Simulation summary

[PBEsol on HSE06 geometries] 2H-aluminum nitride, (V_N + H_i) complex, charge state +1, total spin 1/2, approximate point group C1 (remark: this charge is never the stable one): integrated spin density summed over all Al sites = 0.55 electrons, integrated spin density summed over all H sites = 0.19 electrons, integrated spin density summed over all N sites = 0.26 electrons